DFT results

According to GGA-PBEsol, the Mg-Pt-Al compound MgPt$_{2}$Al [No. 139] has a resistivity times mean free path, ρλ (mean over directions) of 11.82 10⁻¹⁶ Ω m², a resistivity times mean free path, ρλ (in the basal plane) of 17.91 10⁻¹⁶ Ω m², a resistivity times mean free path, ρλ (along c) of 7.034 10⁻¹⁶ Ω m², a Poisson's ratio (Hill average) of 0.327, a longitudinal speed of sound in a polycrystal of 4.593 km/s and a transverse speed of sound in a polycrystal of 2.331 km/s. According to GGA-PBEsol, CuAuTe$_{2}$ (copper gold telluride) [No. 156] has a resistivity times mean free path, ρλ (mean over directions) of 13.13 10⁻¹⁶ Ω m², a resistivity times mean free path, ρλ (in the basal plane) of 11.89 10⁻¹⁶ Ω m², a resistivity times mean free path, ρλ (along c) of 16.60 10⁻¹⁶ Ω m², a Poisson's ratio (Hill average) of 0.435, a longitudinal speed of sound in a polycrystal of 3.038 km/s and a transverse speed of sound in a polycrystal of 1.028 km/s.